Simulation summary

r2SCAN+rVV10 gives VNi2Se6 in No. 12 an average nearest-neighbor distance at the 3-coordinate Se site of 2.419 angstrom.